According to DFT-r2SCAN, C3 Ge1 Si4 [Amm2] (under uniaxial strain of +2% in the [001] direction) has a mean atomic volume of 12.7 Å3/atom.